r²SCAN predicts that hexagonal YHf₉Re₃Os (space group #194) has a crystal density of 14.19 g/cm^3, a cohesive energy of 6.71 eV atom⁻¹ and a D(E_F) of 0.985 per eV per atom.
r²SCAN predicts that trigonal SrAc₂ThO₆ (space group #164) has a crystal density of 8.41 g/cm^3, a formation energy ΔE_cp relative to the most competing phases of 42 meV per atom and a cohesive energy of 6.79 eV atom⁻¹.
r2SCAN+U predicts that inverse spinel CuFe2O4 (space group Imma) has a crystal density of 5.35 g/cm^3 and a formation energy ΔE_cp relative to the most competing phases of 41 meV per atom. Experimentally, CuFe2O4 (tetragonal spinel, I41/amd) has a density of 5.35 g/cm³ (slow cooled).
GGA-PBE predicts that Cu2SiTe3 (space group Cc) has a crystal density of 5.57 g/cm^3, a formation energy ΔE_cp relative to the most competing phases of 17 meV per atom and a cohesive energy of 3.21 eV atom⁻¹. When Cu2SiTe3 (cubic or tetragonal) is measured, the density is 5.47 g/cm³ (300 K).
r²SCAN predicts that orthorhombic UNpFeB₆ (space group #55) has a crystal density of 10.62 g/cm^3, a formation energy ΔE_cp relative to the most competing phases of 39 meV per atom, a cohesive energy of 6.24 eV atom⁻¹ and a D(E_F) of 0.35 per eV per atom.
r2SCAN+rVV10 gives monoclinic KTaSe₃ (space group #12) (spin-unpolarized) a crystal density of 5.77 g/cm^3 and a cohesive energy of 4.54 eV atom⁻¹.
r2SCAN+rVV10 predicts that trigonal manganese disulfide (space group #164) has a crystal density of 3.60 g/cm^3, a formation energy ΔE_cp relative to the most competing phases of -58 meV per atom and a cohesive energy of 4.00 eV atom⁻¹. Measurements on MnS2 (hauerite, Pa-3) find a density of 3.46 g/cm³ (specific gravity).
r2SCAN+U predicts that rhombohedral Co₃Mn₄O₈ (space group #166) has a crystal density of 5.42 g/cm^3 and a formation energy ΔE_cp relative to the most competing phases of 37 meV per atom.